DFT results

bilayer of α-In2Se3-type Ga2Te3 (fourfold side down) in AbBcA CaAbC stacking, stacking listed bottom to top, anions in uppercase; rev-vdW-DF2 (remark: not checked against measurements; rough, as the gap is nearly or fully closed; a layer's own planes slip at some shifts, so it may keep its form only by symmetry; sensitive to the choice of valence shells); total energy minus that of the AbBcA BcCaB stacking: 17.94 meV per unit cell; interlayer gap Δz between the interfacial atomic planes: 3.303 Å